Computed values

- KBeN in Cmce: PBEsol V/N 13.5 A^3/atom
- La4Mg3Ga in R-3m, at 2 GPa: r2SCAN V/N 28.6 A^3/atom
- Pd1 Pt1 Si1 in F-43m, #216: HSE06 V/N 15.2 A^3/atom
- Ca1 Cd1 Sr1 in P4/nmm, #129: PET-MAD-S 1.6 (machine-learned potential) V/N 37.0 A^3/atom
- Mg3ZnO4 in C2/m: PBEsol V/N 9.4 A^3/atom
- Li5NBr2 in Immm: PBEsol V/N 16.8 A^3/atom
- Fe1 Mo1 V2 in Fm-3m, #225: PBEsol V/N 12.6 A^3/atom
- Br1 Cl3 N4 Th4 in I4mm, #107: r²SCAN+SOC V/N 20.0 A^3/atom
- P2 Rh1 Ru1 Sr1 in I-4m2, #119: SevenNet-l3i5 (machine-learned potential) V/N 18.7 A^3/atom
- Na3TeF in Pm-3m, +3.6% uniaxial strain along [111]: PET-OMAD-S (machine-learned potential) V/N 20.9 A^3/atom
- In1 N1 Y2 in R-3m, #166: LAK V/N 21.9 A^3/atom
- Ge3 Pb2 Se1 Te4 in Imm2, #44: r²SCAN+rVV10 V/N 29.6 A^3/atom